Computed values

| Crystal | Space group | Case | Method | Result |
|---|---|---|---|---|
| CdBeSe2 | Cm | 600 K | DFT (r2SCAN) | lattice thermal conductivity (κl) along [100] 2.5 W m⁻¹ K⁻¹; lattice contribution to the b-axis thermal conductivity 3.5 W m⁻¹ K⁻¹; lattice part of the thermal conductivity along c 2.9 W m⁻¹ K⁻¹ |
| AuAlS2 | R-3m | at 600 K | DFT (r2SCAN) | lattice thermal conductivity (κl) along [100] 6.3 W m⁻¹ K⁻¹; lattice contribution to the b-axis thermal conductivity 6.3 W m⁻¹ K⁻¹; lattice part of the thermal conductivity along c 8.3 W m⁻¹ K⁻¹ |
| Sr2B2O5 | P21/c | 300 K | DFT (r2SCAN) | lattice thermal conductivity κL 2.3 W m⁻¹ K⁻¹; kL (no isotope scattering) 2.3 W m⁻¹ K⁻¹; lattice thermal conductivity at a crystallite size of 100 nm 1.7 W m⁻¹ K⁻¹; thermal diffusivity of the lattice 1.1 mm²/s; volumetric heat capacity at constant volume 2.02 MJ/(m³ K); heat-capacity-weighted anharmonic linewidth (% of frequency) 3.0 |
| β-BeO | - | 600 K | DFT (r2SCAN) | lattice thermal conductivity κL 73 W m⁻¹ K⁻¹; kL (no isotope scattering) 74 W m⁻¹ K⁻¹; lattice thermal conductivity at a crystallite size of 100 nm 50 W m⁻¹ K⁻¹; thermal diffusivity of the lattice 15 mm²/s; volumetric heat capacity at constant volume 4.79 MJ/(m³ K); heat-capacity-weighted anharmonic linewidth (% of frequency) 0.95 |